Simulation summary

Calculations on MoCr7 (space group R-3m) with r2SCAN yield a D(E) averaged from about 0.4 eV below to about 0.4 eV above EF of 0.711 states/eV per atom.